Fe2CoGe (F-43m), +1% biaxial strain in the (110) plane; GGA-PBEsol; DOS within ~0.2 eV of E_F: 0.495 states/eV per atom; mean magnitude of the group velocity on the Fermi surface: 3.695 10⁵ m/s; spin polarization ratio near the Fermi energy: 25.36 %; maximum local spin moment: 2.632 μ_B; MCA energy (positive for easy-axis anisotropy): -0.006 meV atom⁻¹; magnetocrystalline anisotropy energy density (positive for an easy axis): -0.088 MJ/m³
Cr4Ga (I4/m, tetragonal), on the lattice of Fe4Ga; N12; DOS within ~0.2 eV of E_F: 1.203 states/eV per atom
Fe5InMn2 (I4/mmm, tetragonal), on the lattice of Mn2Fe5Al; HSE12 (remark: doubtful: the cell isn't fully relaxed); DOS within ~0.2 eV of E_F: 0.293 states/eV per atom; spin polarization ratio near the Fermi energy: -21.18 %; maximum local spin moment: 3.858 μ_B
GaAl3N2As2 (Cm), -1% biaxial strain in the (010) plane; GGA-PBEsol; DOS within ~0.2 eV of E_F: 0.028 states/eV per atom; strain-induced change in total energy: 1.426 meV atom⁻¹; ⟨σ_∥⟩ (tension positive): -1.551 GPa
C2SiW (R3m, rhombohedral), +1.6% uniaxial strain along [1-100], other dimensions held; r²SCAN; DOS within ~0.2 eV of E_F: 0.388 states/eV per atom; mean magnitude of the group velocity on the Fermi surface: 3.484 10⁵ m/s; strain-induced change in total energy: 3.882 meV atom⁻¹; uniaxial stress (tension positive): 6.798 GPa
PuSi2 (P6/mmm); PBEsol+SOC (remark: not the ground state); DOS within ~0.2 eV of E_F: 1.806 states/eV per atom; maximum local spin moment: 4.293 μ_B; max. abs. orbital moment on a single atom: 2.292 μ_B
Mg2BiI (P4/mmm); WC; DOS within ~0.2 eV of E_F: 0.328 states/eV per atom; mean magnitude of the group velocity on the Fermi surface: 5.508 10⁵ m/s; second-order elastic constant C11: 43.30 GPa; second-order elastic constant C12: 55.00 GPa; second-order elastic constant C13: 15.13 GPa; second-order elastic constant C33: 94.40 GPa
C4HfMoSi2 (P3m1, trigonal), on the lattice of TiMoSi2C4; mBEEF; DOS within ~0.2 eV of E_F: 0.220 states/eV per atom